Computed values

crystal, space group, case, functional, remark, result
TaNbSn, "I4mm, no. 107", -, PBEsol+DMFT, -, highest long-lived on-site d-electron moment in the paramagnetic (PM) phase 0.068 μB; maximum equal-time d-shell moment 1.732 μB; quasiparticle mass enhancement 1.055
LaRh₂Si₂C, "I4/mmm, no. 139", -, PBEsol+DMFT, -, highest long-lived on-site d-electron moment in the paramagnetic (PM) phase 0.000 μB; maximum equal-time d-shell moment 1.151 μB; quasiparticle mass enhancement 1.035
hcp Ru, P63/mmc, -, PBEsol+DMFT, -, highest long-lived on-site d-electron moment in the paramagnetic (PM) phase 0.083 μB; maximum equal-time d-shell moment 1.584 μB; quasiparticle mass enhancement 1.184
BNbO₄, "F-43m, no. 216", biaxially strained by +1% in the (001) plane, PBEsol+DMFT, -, highest long-lived on-site d-electron moment in the paramagnetic (PM) phase 0.000 μB; maximum equal-time d-shell moment 1.413 μB
CrRu₂In, "R-3m, no. 166", -, PBEsol+DMFT, not the ground state, highest long-lived on-site d-electron moment in the paramagnetic (PM) phase 1.962 μB; maximum equal-time d-shell moment 2.663 μB; quasiparticle mass enhancement 2.839
Y2IrNiB2N2, P-4m2, -, PBEsol+DMFT, -, highest long-lived on-site d-electron moment in the paramagnetic (PM) phase 0.027 μB; maximum equal-time d-shell moment 1.044 μB; quasiparticle mass enhancement 1.046
ZrRu₄Si₃, "P4/mmm, no. 123", in the ZrRu₄Al₃ lattice, PBEsol+DMFT, -, highest long-lived on-site d-electron moment in the paramagnetic (PM) phase 0.058 μB; maximum equal-time d-shell moment 1.444 μB; quasiparticle mass enhancement 1.089
BaLaFeO₄, "I4mm, no. 107", -, PBEsol+DMFT, -, highest long-lived on-site d-electron moment in the paramagnetic (PM) phase 4.632 μB; maximum equal-time d-shell moment 4.665 μB
LaMoGeN, "P4/nmm, no. 129", -, PBEsol+DMFT, -, highest long-lived on-site d-electron moment in the paramagnetic (PM) phase 0.137 μB; maximum equal-time d-shell moment 1.727 μB; quasiparticle mass enhancement 1.108
1T-VTe₂, "P-3m1, no. 164", +6.75% [1-100]/[11-20] shear strain, PBEsol+DMFT, -, highest long-lived on-site d-electron moment in the paramagnetic (PM) phase 1.173 μB; maximum equal-time d-shell moment 2.174 μB; quasiparticle mass enhancement 2.216
TiMoIr₃Co₃, "P-4m2, no. 115", -, PBEsol+DMFT, -, highest long-lived on-site d-electron moment in the paramagnetic (PM) phase 0.321 μB; maximum equal-time d-shell moment 1.753 μB; quasiparticle mass enhancement 1.366
C38-type MnAlGe, -, at 15 gigapascals, PBEsol+DMFT, -, highest long-lived on-site d-electron moment in the paramagnetic (PM) phase 1.790 μB; maximum equal-time d-shell moment 2.465 μB
FePd5, P-62m, -, PBEsol+DMFT, -, highest long-lived on-site d-electron moment in the paramagnetic (PM) phase 3.112 μB; maximum equal-time d-shell moment 3.202 μB
Co₂MnNiB₂, "Fmm2, no. 42", +0.75% [001]/[100] shear strain, PBEsol+DMFT, -, highest long-lived on-site d-electron moment in the paramagnetic (PM) phase 2.616 μB; maximum equal-time d-shell moment 3.021 μB
Ta₅NbRh₂, "P-4m2, no. 115", -, PBEsol+DMFT, -, highest long-lived on-site d-electron moment in the paramagnetic (PM) phase 0.058 μB; maximum equal-time d-shell moment 1.720 μB; quasiparticle mass enhancement 1.043
AgNi₂AlO₄, "I-42m, no. 121", biaxially strained by -1.2% in the (110) plane, PBEsol+DMFT, -, highest long-lived on-site d-electron moment in the paramagnetic (PM) phase 1.907 μB; maximum equal-time d-shell moment 1.936 μB
β-V₂N, "P-31m, no. 162", -, PBEsol+DMFT, -, highest long-lived on-site d-electron moment in the paramagnetic (PM) phase 0.123 μB; maximum equal-time d-shell moment 1.806 μB; quasiparticle mass enhancement 1.296
CuF₃, "C2/m, no. 12", "-2.4% equibiaxial strain in (001), other strain components zero", PBEsol+DMFT, -, highest long-lived on-site d-electron moment in the paramagnetic (PM) phase 1.789 μB; maximum equal-time d-shell moment 1.838 μB
NbS₂, "R-3m, no. 166", -, PBEsol+DMFT, -, highest long-lived on-site d-electron moment in the paramagnetic (PM) phase 0.155 μB; maximum equal-time d-shell moment 1.676 μB; quasiparticle mass enhancement 1.113
RuCu₃Ni₂, "P3m1, no. 156", -, PBEsol+DMFT, -, highest long-lived on-site d-electron moment in the paramagnetic (PM) phase 0.350 μB; maximum equal-time d-shell moment 1.544 μB; quasiparticle mass enhancement 1.873
Ca₃PdAs₄, "Immm, no. 71", -, PBEsol+DMFT, -, highest long-lived on-site d-electron moment in the paramagnetic (PM) phase 0.022 μB; maximum equal-time d-shell moment 0.719 μB; quasiparticle mass enhancement 1.009
AuPdAgIn, Pmmm, -, PBEsol+DMFT, -, highest long-lived on-site d-electron moment in the paramagnetic (PM) phase 0.015 μB; maximum equal-time d-shell moment 0.628 μB; quasiparticle mass enhancement 1.008
Nb2Se, P4/nmm, -, PBEsol+DMFT, -, highest long-lived on-site d-electron moment in the paramagnetic (PM) phase 0.061 μB; maximum equal-time d-shell moment 1.728 μB; quasiparticle mass enhancement 1.106
L21 MnCo₂Sn, -, -1.5% strain applied along the [110] axis, PBEsol+DMFT, -, highest long-lived on-site d-electron moment in the paramagnetic (PM) phase 3.540 μB; maximum equal-time d-shell moment 3.693 μB